monoclinic Nb₂Mg₂O₇ in C2/m / LDA / electron band mass 1.69 m_e
tetragonal MgCsSb in P4/nmm / HSE06 / electron band mass 0.28 m_e
monoclinic Al₃InAsPSb₂ in Cm / LDA / electron band mass 0.20 m_e
tetragonal Mg₄CsAs₃ in P4/mmm / PBEsol+D3(BJ) (remark: doubtful) / electron band mass 0.32 m_e
tetragonal RbCsGeBr₄ in I4mm / LDA (VWN) / electron band mass 0.19 m_e
LuTlSSe in P-6m2 / r2SCAN+rVV10 / electron band mass 0.39 m_e
rhombohedral Zn₂HgCdO₄ in R3m / HSE06 / electron band mass 0.14 m_e
MgZn5O6 in P31m / r2SCAN+D4 / electron band mass 0.23 m_e
Sn2Sb2STe4 in P-3m1 / r2SCAN-L (remark: doubtful: the gap is so narrow that the bands may be inverted) / electron band mass 0.13 m_e
orthorhombic CaSr₃SO₃ in Amm2 / HSE06 (remark: doubtful) / electron band mass 0.48 m_e
tetragonal Zn₆SeTe₅ in P4̄m2 / HSE06 / electron band mass 0.13 m_e
CsAg2F3 in Immm / r2SCAN / electron band mass 0.47 m_e
monoclinic SnMgP₂O₈ in C2/m / r2SCAN / electron band mass 0.56 m_e
tetragonal Na₂KCsTe₂ in P4mm / HSE06 / electron band mass 0.25 m_e
monoclinic NaAsSe₃ in C2/m / HLE17 (remark: doubtful) / electron band mass 0.95 m_e
Sr4HfPbO8 in P2/m / PBEsol / electron band mass 0.52 m_e
Mg3ZnSe4 in P-43m / PBEsol / electron band mass 0.16 m_e
monoclinic SrGeSe₂ in Cm / LAK / electron band mass 0.56 m_e
tetragonal ordered GaP₀.₈Sb₀.₂ in I4̄m2 / TASK / electron band mass 0.28 m_e
cubic GaAuZr in F4̄3m / r2SCAN+rVV10 / electron band mass 0.43 m_e
Cs2K2Mg4SbP3 in I4mm / LDA / electron band mass 0.20 m_e
orthorhombic InLiSi₂O₆ in C222 / PBEsol / electron band mass 0.59 m_e
Zn2SnSiN4 in I-4 / PBEsol / electron band mass 0.19 m_e
cubic ZrK₂TeO₆ in Fm3̄m / LDA+U / electron band mass 0.42 m_e
tetragonal Ca₂RbCsSb₂ in P4mm / r2SCAN (remark: doubtful) / electron band mass 0.65 m_e
tetragonal Ag₂BeI₄ in I4̄2m / rSCAN / electron band mass 0.26 m_e
MgCd2Zn3S6 in Pmm2 / PBEsol / electron band mass 0.17 m_e
K2PtSe2 in Cmc21 / r2SCAN / electron band mass 0.64 m_e
rhombohedral AlInSc₂N₄ in R3m / r2SCAN / electron band mass 0.48 m_e
orthorhombic IrTaHf₂O₈ in Cmm2 / PBEsol (remark: doubtful) / electron band mass 0.62 m_e
monoclinic YH₂S₂Cl in P2₁/m / PBEsol / electron band mass 0.75 m_e
trigonal LaLiSTe in P3m1 / r2SCAN (remark: doubtful: two programs disagree under PBEsol) / electron band mass 1.04 m_e